Al4AgZnAu4Sr2 (No. 12) / r2SCAN+SOC (remark: doubtful: it includes the strain energy of another functional's geometry) / mixing enthalpy with respect to P-3m1 SrAu2AgAl2 and P-3m1 SrAu2ZnAl2 -3.561 meV per atom